Calculated properties

Compound & Symmetry & Case & Functional & Remark & γ_surf [J/m²] \\
\hline
orthorhombic CoMnSi(100) slab & - & - & DFT (r2SCAN) & - & 2.22 \\
Fe3Ni4(105) slab & I4/mmm & - & DFT (r2SCAN) & - & 2.32 \\
Ir8Ru8Sc6Si7(331) slab & Fm-3m & - & DFT (r2SCAN) & - & 2.16 \\
Li14MgF16 & I4/mmm & (100) surface & DFT (r2SCAN) & - & 0.47 \\
Ca4MgPdSi2(321) slab & I4/mcm & - & DFT (PBEsol) & - & 0.92 \\
Ga4Mn2Mo3Ru6Sc(10-11) slab & R-3m & - & DFT (r2SCAN) & - & 2.28 \\
Te4V(100) slab & P4/mcc & - & r2SCAN+rVV10 & - & 0.27 \\
Co4Ge4MgMo3(103) slab & I-42m & no spin & r2SCAN+rVV10 & - & 2.76 \\
NiAs-type MgTe & P63/mmc & (20-23) surface & r2SCAN+rVV10 & perhaps lowered by a distortion & 0.10 \\
Ru3Tc(101) slab & Pmma & - & DFT (r2SCAN) & - & 3.16 \\
Li2O7Se2(010) slab & P-1 & - & DFT (r2SCAN) & - & 0.20 \\
caesium germanium iodide(012) slab & P212121 & - & DFT (r2SCAN) & - & 0.09 \\
HfOSe(221) slab & P213 & - & r2SCAN+rVV10 & - & 1.04 \\
SSe2Tl6(10-12) slab & P-3 & - & r2SCAN+rVV10 & - & 0.32 \\
Th2HfO6 & P2/c & (21-1) surface & DFT (r2SCAN) & - & 1.03 \\
InMg3N3(001) slab & P2/m & - & DFT (r2SCAN) & - & 0.73 \\